LuH2Cl in P6/mmm, in the unit cell of YH2Cl
functional: DFT-r2SCAN
computed band gap: 0.52 eV

SrPbO2 in P4/mmm
functional: MACE-MPA-0 (machine-learned potential)
frequency of the lowest Γ-point optical mode (negative values denote imaginary frequencies): -184.3 cm^-1

Pb3SiGe4 in P-43m
functional: DFT-PBE
average DOS within approximately ±0.2 eV of the Fermi level: 0.159 states/eV per atom

ordered Hf0.5Ti0.5O2 in Pmn2_1, under +2.25% shear between [001] and [010]
functional: DFT-PBE
mean nearest-neighbour distance: 1.898 Å
distance from oxygen to the closest atom in its first coordination shell: 1.799 Å
longest O bond length in the first coordination shell: 2.092 Å

ordered Si0.5Ge0.5 in P6_3/mmc
functional: DFT-PBEsol
volume per atom: 18.2 A^3/atom

ZrTa5C6 in C2/m
functional: DFT-PBE
average DOS within approximately ±0.4 eV of the Fermi level: 0.309 states/eV per atom

ordered Si0.5Sn0.5 in Cm, (010) plane strained biaxially by +1%
functional: PET-OMAD-S (machine-learned potential)
strain-induced change in total energy: 1.624 meV atom⁻¹
⟨σ∥⟩ (tension positive): 1.001 GPa

ZrSiGe2 in R3m
functional: DFT-PBEsol
volume per atom: 24.4 A^3/atom